Sn3S5 [P21/m] | r2SCAN+rVV10 | total magnetic moment per atom 0.00 μ_B/atom
SrTcO3 [Cmc21] | DFT-HSE06 | computed direct gap Eg^dir 2.78 eV